Computed values

| crystal | case | theory | remark | result |
|---|---|---|---|---|
| H2O + clean bixbyite In2O3(111) system | 0.56 intact molecules per nm² | RPA@PBEsol//r2SCAN+rVV10 | - | adsorption energy E_ads (negative = exothermic) -0.80 eV |
| gas-phase dissociative ionization e⁻ + guan → CH3CHNC(N(CH3)2)NCH(CH3)2 + CH3⁺ + 2 e⁻ | parent molecule: the neutral radical of the N,N'-diisopropyl-2-dimethylamidoguanidinato ligand | ωB97M-V//ωB97X-D3(BJ) | not checked against measurements | thermochemical threshold at 0 K 10.64 eV |